DFT results

crystal  space group  case  functional  elastic stiffness c33 [GPa]  elastic stiffness c44 [GPa]  ν$_H$  polycrystalline longitudinal sound velocity [km s⁻¹]  aggregate shear-wave velocity V$_S$ [km s⁻¹]  Debye temperature from elastic constants [K]
Ta4C3P  R-3m  on the lattice of Zr4C3P  DFT (PBEsol)  279.7  60.23  0.259  4.644  2.648  363.8
hafnium nickel germanide (HfNi$_6$Ge$_6$)  P6/mmm  -  DFT (PBEsol)  383.4  65.40  0.316  5.321  2.759  390.3